First-principles data

Task: estimate the HSE result for a neutral Ti-on-Y antisite in Mg6YTi (space group P4/mmm) (32-atom cell, from the pure elements) (remark: doubtful: it includes the strain energy of another functional's geometry).
Answer: E_f 0.92 eV

Task: estimate the vdW-DF2 result for a neutral Bi vacancy (site 3 of 4) in SrLa2Bi9 (space group P4/mmm) (24-atom cell, from the pure elements) (remark: doubtful: it includes the strain energy of another functional's geometry).
Answer: E_f -0.10 eV

Q: What does r²SCAN give for a neutral Hf vacancy (next to 6 C) in Hf4BC3 (space group Pm-3m) (32-atom cell, from the pure elements)?
A: The E_f is 10.13 eV.

Task: estimate the HSE result for the neutral Mg vacancy in calcium magnesium germanide CaMgGe (space group P31m) (27-atom cell, chemical potentials of the pure elements) (remark: doubtful: it includes the strain energy of another functional's geometry).
Answer: E_f 1.92 eV

Q: What does PET-MAD-S 1.6 (machine-learned potential) give for the neutral In vacancy (5-fold site) in a sheet of bismuth indium telluride BiIn3Te6 (40-atom cell, chemical potentials of the pure elements) (remark: doubtful: the cells may differ in a second way, such as a distortion that only some of them made, so their differences needn't come from the stated change)?
A: The E_f is 0.84 eV.

Q: What does r2SCAN+D3(BJ)-ATM give for a neutral As-on-Ge antisite defect in AgAsGeO5 (space group C2/c) (32-atom cell, chemical potentials of the pure elements) (remark: doubtful: it includes the strain energy of another functional's geometry)?
A: The E_f is 2.93 eV.

Task: estimate the HSE result for a neutral O interstitial in GaAl3N3P (space group Cm) (32-atom cell, from the pure elements) (remark: doubtful: it includes the strain energy of another functional's geometry).
Answer: E_f -1.09 eV

Task: estimate the HSE06+D3(BJ) result for the neutral H vacancy (site 1 of 3) in B4H16LiY (space group P-42m) (44-atom cell, chemical potentials of the pure elements) (remark: doubtful: it includes the strain energy of another functional's geometry).
Answer: E_f 2.01 eV